First-principles data

At the LAK ΔSCF on r2SCAN geometries level, an In atom (neighbours O at 2.09, 2.12, 2.12, 2.17, 2.18 and 2.29 Å; nearest metal In at 2.92 Å) in amorphous mixed oxide of indium, gallium and zinc in the atomic proportions 4:2:3 (defect-free, quenched sample 5) (remark: not checked against measurements; a learned potential made the glass) shows an In 3d core-level binding energy shift relative to the In average in the defect-free film of -0.10 eV.